ωB97X-D3(BJ) predicts that the gas-phase abstraction Cu(hfac)(vtms) + H → Cu(Si(CH2)(CH3)2(CHCH2))(hfac) + H2 (hfac: hexafluoroacetylacetonate, vtms: vinyltrimethylsilane, SiC5H12) has a Hirshfeld partial charge on the Cu atom of the first product of 0.54 e, a length of the new H-H bond in the second product of 0.76 Å and a Mayer bond index for the second product's new H-H bond of 1.00.